Calculated properties

Within HISS, Cs2MnBr4 (No. 139) (using the Cs2MnCl4 cell parameters) is found to have a calculated band-gap energy of 4.01 eV.

Sb3Se4 (No. 176) was studied in HSEsol, where its calculated band-gap energy equals 0.00 eV.

Ag3AuCd2O8 (No. 2) (ε_biax = -3.6% in the (010) plane) was studied in DFT-HSE06, where its calculated band-gap energy equals 2.04 eV.

WMoGeSi3 (P4mm) (+2.25% biaxial strain in the (001) plane, other dimensions held) was studied in LAK, where its calculated band-gap energy equals 0.00 eV.